Crystal; Symmetry; Method; Cell volume per atom [Å^3/atom]
CsI2; C2/m, No. 12; DFT (r2SCAN); 58.1
SrPtZn; P4/nmm, No. 129; DFT-PBEsol; 22.2